Calculated properties

WC gives Ti$_{2}$Se in P6$_{3}$/mmc, hexagonal (under biaxial strain of -3.6% in the (0001) plane) a D(E) averaged from about 0.2 eV below to about 0.2 eV above E$_{F}$ of 0.538 states/eV per atom.
LDA gives ordered Ta$_{0.4}$Nb$_{0.6}$ in Fmmm, orthorhombic a D(E) averaged from about 0.2 eV below to about 0.2 eV above E$_{F}$ of 1.452 states/eV per atom.
r2SCAN predicts that ZrPtCuAl in F-43m, cubic has a D(E) averaged from about 0.2 eV below to about 0.2 eV above E$_{F}$ of 0.340 states/eV per atom, a ⟨v$_{F}$⟩ of 3.911 10⁵ m/s, a polarization-averaged intraband plasma energy of 2.839 eV and a bulk resistivity × MFP, directional mean of 24.58 10⁻¹⁶ Ω m².
HSE06+D3(BJ) gives Hf$_{3}$S$_{4}$Te$_{2}$ in C2/m, monoclinic (under biaxial strain of -1% in the (100) plane) a D(E) averaged from about 0.2 eV below to about 0.2 eV above E$_{F}$ of 0.084 states/eV per atom, a strain-induced change in total energy of 1.267 meV atom⁻¹ and a mean in-plane stress σ$_{∥}$ (positive = tensile) of -0.798 GPa.
r2SCAN-L gives MgLuCu$_{3}$Ag in R3m, rhombohedral (cell parameters taken from MgScCu$_{3}$Ag) a D(E) averaged from about 0.2 eV below to about 0.2 eV above E$_{F}$ of 0.487 states/eV per atom.
TM predicts that Y$_{2}$TiIn$_{2}$ in Immm, orthorhombic has a D(E) averaged from about 0.2 eV below to about 0.2 eV above E$_{F}$ of 0.825 states/eV per atom, a spin polarisation of the electronic states near the Fermi level of 8.12 % and a max. atomic spin moment m$_{s}$ of 0.968 μ_B.
HSE06 gives LaYC$_{4}$ in Cmmm, orthorhombic a D(E) averaged from about 0.2 eV below to about 0.2 eV above E$_{F}$ of 0.249 states/eV per atom.
PBEsol+SOC gives Sc2IrAg in Fm-3m (on the lattice of Sc2IrCu) a D(E) averaged from about 0.2 eV below to about 0.2 eV above E$_{F}$ of 0.542 states/eV per atom.